Compound & Case & Theory & Remark & Result \\
\hline
β-Si₃N₄(0001) (NH₂: 6.0 nm⁻², NH: 6.0 nm⁻²) & band of the scissor of NH2 bonded to Si (4 modes per cell) at the reacting site before the step N-H* + SiMe3(NMe2) → N-SiMe2(NMe2)* + CH4, 1.5 nm² cell & DFT-PBEsol & not checked against measurements; rough, from few k-points & infrared intensity (per cell, summed over both in-plane directions) 47 km/mol \\
TiN(111), with a full layer of O in the places of the next N & band of the symmetric Ti-O stretch of O bonded to three Ti (mixed with the motion of the slab's own bonds; the 3rd highest in wavenumber of 3 such; 2 modes per cell), 0.9 nm² cell & rev-vdW-DF2 & not checked against measurements; an idealized termination; less sure, as it couples to atoms that were held & infrared intensity (per cell, field normal to the surface) 0.0 km/mol \\
SiO₂(101) (α-cristobalite, 4.9 single silanols/nm²) & band of the O-H stretch of OH bonded to Si (2 modes per cell) at the reacting site before the step O-H* + Mo(NtBu)2(NMe2)2 → O-Mo(NtBu)2(NMe2)* + HNMe2, 1.6 nm² cell & DFT-PBEsol & not checked against measurements & infrared intensity (per cell, field normal to the surface) 2.6 km/mol \\
hydroxylated monoclinic HfO2(-111), with 2.3 terminal OH and 2.3 bridging OH per nm² & band of the torsion of OH bonded to Hf (mixed with the motion of the slab's own bonds; one mode per cell) at the reacting site before the step O-H* + MoO2Cl2 → O-MoO2Cl* + HCl, 1.3 nm² cell & rev-vdW-DF2 & not checked against measurements; less sure, as it couples to atoms that were held & infrared intensity (per cell, field normal to the surface) 17 km/mol \\